Computed values

According to PBE+D3(BJ), Sb2SeSI2 [Pmc21] has an avg. distance from S to its 3 NNs of 2.635 angstrom. At the PBEsol level, the neutral Se_{Sn} defect (site 4 of 4) in Sn4GeSeTe4 [Cm] (30-site supercell) shows a calculated energy gap between occupied and unoccupied states of 0.000 eV. At the PBEsol level, the (1 1 0) face of MnFeCo2 [P4mm] (6.9 Å slab) (remark: doubtful) shows an electron work function of 4.71 eV. According to SevenNet-0 (machine-learned potential), Ca4Sb2Se [P-6m2] (remark: doubtful: it relaxed to a cell whose proportions differ from the given one's by over 8%) has an E_form of -1.20 eV atom⁻¹.